DFT results

According to r²SCAN+rVV10, an S atom (in F2S; bonded to 2 F, and to Ge of the surface) of reacted SF4 (split into F2S (on Ge) and 2 × F (on Ge)) on bare Ge(100), with buckled dimers (p(2×2)) (coverage 0.78 per nm²) (remark: other products may be lower) has a bond length S-F of 1.61 Å, a bond length S-Ge (to the surface) of 2.28 Å and a height above the adsorbate-free surface's top heavy atom of 1.2 Å.